Calculated properties

Calculations on an In atom (with a share of the trapped electrons; neighbours O at 2.15, 2.16, 2.17 and 2.39 Å; nearest metal In at 2.96 Å; 2.18 Å from the defect) at an O vacancy holding one H (charge -1; as H on metal; the missing O was bonded to 3 In; nearest metals In at 1.8 Å, In at 2.2 Å, In at 2.2 Å, In at 2.9 Å and In at 3.6 Å) in amorphous In-Ga-Zn-O (In:Ga:Zn = 10:1:1) with DFT-r2SCAN (remark: such values missed their lab check, which had only other elements; a learned potential made the glass; it may ionize in a larger cell; metals trap two of the electrons, and in HSE06 such forms are almost never as stable as charge +1; the sign means little, as η is near 1) yield a quadrupole coupling C_Q of ¹¹⁵In of -183 MHz and a field-gradient asymmetry η of 0.73.
Calculations on an In atom (bonded to 5 O; 3.78 Å from the defect) at interstitial H (charge -1; as a hydroxyl; nearest metals Ga at 2.3 Å, Ga at 2.6 Å, In at 2.6 Å, Ga at 2.7 Å and In at 2.7 Å) in a-InGaO (In:Ga = 1:1) with DFT-r2SCAN (remark: such values missed their lab check, which had only other elements; a learned potential made the glass; metals trap two of the electrons, and in HSE06 such forms are almost never as stable as charge +1; includes a lasting rearrangement of the glass) yield a quadrupole coupling C_Q of ¹¹⁵In of 189 MHz and a field-gradient asymmetry η of 0.68.
Calculations on an In atom (bonded to 6 O at 2.04 to 2.37 Å) in amorphous In-Ga-Zn oxide (In:Ga:Zn = 1:2:1) (defect-free, quenched sample 8) with LAK on r²SCAN geometries (remark: such values missed their lab check, which had only other elements; a learned potential made the glass) yield a quadrupole coupling C_Q of ¹¹⁵In of -351 MHz.
Calculations on an In atom (with a share of the trapped electrons; neighbours O at 2.19, 2.25, 2.27 and 2.27 Å; nearest metal In at 2.98 Å; 2.76 Å from the defect) at interstitial H (charge -1; as a hydroxyl; nearest metals Ga at 2.5 Å, Ga at 2.6 Å, Ga at 2.6 Å, In at 2.8 Å and In at 2.8 Å) in amorphous In-Ga-Zn-O (In:Ga:Zn = 3:2:1) with HSE06 on r²SCAN geometries (remark: such values missed their lab check, which had only other elements; a learned potential made the glass; it may ionize in a larger cell; metals trap two of the electrons, and in HSE06 such forms are almost never as stable as charge +1; includes a lasting rearrangement of the glass; the sign means little, as η is near 1) yield a quadrupole coupling C_Q of ¹¹⁵In of -144 MHz and a field-gradient asymmetry η of 1.
With LAK on r²SCAN geometries, we obtain for an In atom (bonded to 6 O; 3.60 Å from the defect) at interstitial H (charge +1; as a hydroxyl; nearest metals Zn at 2.3 Å, Ga at 2.5 Å, Ga at 2.6 Å, In at 2.6 Å and In at 2.9 Å) in amorphous In-Ga-Zn-O (In:Ga:Zn = 2:1:3) (remark: such values missed their lab check, which had only other elements; a learned potential made the glass; the sign means little, as η is near 1) a quadrupole coupling C_Q of ¹¹⁵In of -177 MHz.
With LAK on r²SCAN geometries, we obtain for an In atom (bonded to 6 O; 3.96 Å from the defect) at interstitial H (charge -1; as a hydroxyl; nearest metals Ga at 2.4 Å, Ga at 2.5 Å, In at 2.6 Å, In at 2.7 Å and Zn at 3.2 Å) in amorphous In-Ga-Zn-O (In:Ga:Zn = 3:1:2) (remark: such values missed their lab check, which had only other elements; a learned potential made the glass; it may ionize in a larger cell; metals trap two of the electrons, and in HSE06 such forms are almost never as stable as charge +1; the sign means little, as η is near 1) a quadrupole coupling C_Q of ¹¹⁵In of 162 MHz.
With HSE06 on r²SCAN geometries, we obtain for an In atom (bonded to 5 O; 3.42 Å from the defect) at interstitial H (charge +1; as a hydroxyl; nearest metals Ga at 2.3 Å, In at 2.4 Å, Ga at 2.6 Å, In at 3.0 Å and In at 3.4 Å) in amorphous In-Ga oxide (In:Ga = 2:1) (remark: such values missed their lab check, which had only other elements; a learned potential made the glass) a quadrupole coupling C_Q of ¹¹⁵In of -138 MHz.
With LAK on r²SCAN geometries, we obtain for an In atom (bonded to 6 O; 2.86 Å from the defect) at interstitial H (charge +1; as a hydroxyl; nearest metals Ga at 2.4 Å, Zn at 2.5 Å, In at 2.9 Å, Zn at 3.0 Å and Ga at 3.3 Å) in amorphous InGaZnO4 (cooled at 3 K/ps) (remark: such values missed their lab check, which had only other elements; a learned potential made the glass) a quadrupole coupling C_Q of ¹¹⁵In of 193 MHz.
With DFT-r2SCAN, we obtain for an In atom (bonded to 5 O; 3.68 Å from the defect) at an O vacancy (charge 0; the missing O was bonded to 1 In, 1 Ga and 1 Zn; nearest metals Ga at 1.4 Å, Zn at 1.6 Å, In at 2.1 Å, Zn at 3.3 Å and Zn at 3.4 Å) in amorphous In-Ga-Zn-O (In:Ga:Zn = 5:1:3) (remark: such values missed their lab check, which had only other elements; a learned potential made the glass; the sign means little, as η is near 1) a quadrupole coupling C_Q of ¹¹⁵In of -331 MHz and a field-gradient asymmetry η of 1.
Calculations on an In atom (bonded to 6 O at 2.06 to 2.30 Å) in a-In2O3 (quenched, defect-free, sample ID 6) with r²SCAN with semicore states (remark: such values missed their lab check, which had only other elements; a learned potential made the glass) yield a quadrupole coupling C_Q of ¹¹⁵In of 146 MHz.
With HSE06 on r²SCAN geometries, we obtain for an In atom (bonded to 5 O; 2.91 Å from the defect) at interstitial H (charge +1; as a hydroxyl; nearest metals Zn at 2.3 Å, Zn at 2.4 Å, In at 2.5 Å, In at 2.7 Å and Zn at 2.9 Å) in a-InZnO (In:Zn = 1:5) (remark: such values missed their lab check, which had only other elements; a learned potential made the glass) a quadrupole coupling C_Q of ¹¹⁵In of 298 MHz.
With LAK on r²SCAN geometries, we obtain for an In atom (bonded to 6 O; 3.82 Å from the defect) at an O vacancy holding two H (charge +2; as one H on metal and a hydroxyl; the missing O was bonded to 1 In, 2 Ga and 1 Zn; nearest metals Ga at 1.8 Å, Ga at 2.3 Å, In at 2.4 Å, Zn at 2.8 Å and Ga at 3.4 Å) in amorphous In-Ga-Zn-O (In:Ga:Zn = 2:3:1) (remark: such values missed their lab check, which had only other elements; a learned potential made the glass) a quadrupole coupling C_Q of ¹¹⁵In of 215 MHz.
Calculations on an In atom (bonded to 6 O; 2.76 Å from the defect) at an O vacancy (charge +2; the missing O was bonded to 4 In; nearest metals In at 2.5 Å, In at 2.6 Å, In at 2.7 Å, In at 2.8 Å and Ga at 2.9 Å) in amorphous In-Ga oxide (In:Ga = 3:1) with DFT-r2SCAN (remark: such values missed their lab check, which had only other elements; a learned potential made the glass; the sign means little, as η is near 1) yield a quadrupole coupling C_Q of ¹¹⁵In of 271 MHz and a field-gradient asymmetry η of 0.97.
With LAK on r²SCAN geometries, we obtain for an In atom (bonded to 5 O; 3.17 Å from the defect) at an O vacancy holding two H (charge 0; as two H on metals; the missing O was bonded to 3 In and 1 Zn; nearest metals In at 2.0 Å, In at 2.1 Å, In at 2.4 Å, Zn at 2.7 Å and In at 3.3 Å) in amorphous In-Zn oxide (In:Zn = 2:1) (remark: such values missed their lab check, which had only other elements; a learned potential made the glass) a quadrupole coupling C_Q of ¹¹⁵In of 178 MHz.
Calculations on an In atom (bonded to 4 O and 1 H; to 5 O without the defect; 1.87 Å from the defect) at an O vacancy holding two H (charge 0; as two H on metals; the missing O was bonded to 3 In and 1 Zn; nearest metals In at 1.7 Å, Zn at 2.3 Å, In at 2.4 Å, In at 2.7 Å and In at 3.6 Å) in a-InZnO (In:Zn = 1:3) with LAK on r²SCAN geometries (remark: such values missed their lab check, which had only other elements; a learned potential made the glass; the sign means little, as η is near 1) yield a quadrupole coupling C_Q of ¹¹⁵In of -236 MHz.
Calculations on an In atom (with a share of the trapped electrons; neighbours O at 2.07, 2.15, 2.31 and 2.58 Å; nearest metal In at 2.67 Å; 2.65 Å from the defect) at interstitial H (charge -1; as a hydroxyl; nearest metals In at 2.6 Å, Zn at 2.6 Å, In at 2.6 Å, In at 2.9 Å and Zn at 2.9 Å) in amorphous In-Zn oxide (In:Zn = 1:1) with DFT-r2SCAN (remark: such values missed their lab check, which had only other elements; a learned potential made the glass; metals trap two of the electrons, and in HSE06 such forms are almost never as stable as charge +1; includes a lasting rearrangement of the glass) yield a quadrupole coupling C_Q of ¹¹⁵In of -364 MHz and a field-gradient asymmetry η of 0.83.